- isolated neutral Co–La atom pair, lowest electronic state found, classical scattering by the repulsive part of the potential, by centre-of-mass energy: scalar-relativistic MP2 (remark: not checked against measurements; less sure, as one determinant describes the pair poorly; far from CCSD(T), as second order isn't enough) cross section for momentum transfer at an energy of 100 eV 3.96 Å², cross section for momentum transfer at an energy of 300 eV 2.66 Å², cross section for momentum transfer at an energy of 1000 eV 1.54 Å², cross section for momentum transfer at an energy of 3000 eV 0.818 Å²
- an isolated pair of neutral Mo and Hg atoms, lowest electronic state found, classical scattering by the repulsive part of the potential, by centre-of-mass energy: scalar-relativistic MP2 (remark: not checked against measurements) cross section for momentum transfer at an energy of 100 eV 5.48 Å², cross section for momentum transfer at an energy of 300 eV 3.51 Å²
- an isolated pair of neutral Kr and Ta atoms, lowest electronic state found, classical scattering by the repulsive part of the potential, by centre-of-mass energy: scalar-relativistic r²SCAN (remark: not checked against measurements) cross section for momentum transfer at an energy of 100 eV 5.10 Å², cross section for momentum transfer at an energy of 300 eV 3.20 Å², cross section for momentum transfer at an energy of 1000 eV 1.78 Å², cross section for momentum transfer at an energy of 3000 eV 0.989 Å²
- isolated neutral Rb–Pt atom pair, lowest electronic state found, classical scattering by the repulsive part of the potential, by centre-of-mass energy: scalar-relativistic CCSD(T) (remark: not checked against measurements) cross section for momentum transfer at an energy of 100 eV 5.00 Å², cross section for momentum transfer at an energy of 300 eV 3.30 Å², cross section for momentum transfer at an energy of 1000 eV 1.91 Å², cross section for momentum transfer at an energy of 3000 eV 1.05 Å²
- isolated neutral Sr–W atom pair, lowest electronic state found, classical scattering by the repulsive part of the potential, by centre-of-mass energy: scalar-relativistic ωB97M-V (remark: not checked against measurements) cross section for momentum transfer at an energy of 100 eV 5.05 Å², cross section for momentum transfer at an energy of 300 eV 3.26 Å², cross section for momentum transfer at an energy of 1000 eV 1.85 Å², cross section for momentum transfer at an energy of 3000 eV 1.02 Å²
- isolated neutral Fe–I atom pair, lowest electronic state found, classical scattering by the repulsive part of the potential, by centre-of-mass energy: scalar-relativistic r²SCAN (remark: not checked against measurements) cross section for momentum transfer at an energy of 100 eV 4.47 Å², cross section for momentum transfer at an energy of 300 eV 2.81 Å², cross section for momentum transfer at an energy of 1000 eV 1.51 Å², cross section for momentum transfer at an energy of 3000 eV 0.796 Å²
- isolated neutral Ti–Cu atom pair, lowest electronic state found, classical scattering by the repulsive part of the potential, by centre-of-mass energy: scalar-relativistic PBE0 (remark: not checked against measurements) cross section for momentum transfer at an energy of 100 eV 3.18 Å², cross section for momentum transfer at an energy of 300 eV 1.93 Å², cross section for momentum transfer at an energy of 1000 eV 1.03 Å², cross section for momentum transfer at an energy of 3000 eV 0.531 Å²
- isolated neutral C–Kr atom pair, lowest electronic state found, classical scattering by the repulsive part of the potential, by centre-of-mass energy: scalar-relativistic Hartree-Fock (remark: not checked against measurements) cross section for momentum transfer at an energy of 100 eV 2.62 Å², cross section for momentum transfer at an energy of 300 eV 1.44 Å², cross section for momentum transfer at an energy of 1000 eV 0.634 Å², cross section for momentum transfer at an energy of 3000 eV 0.268 Å²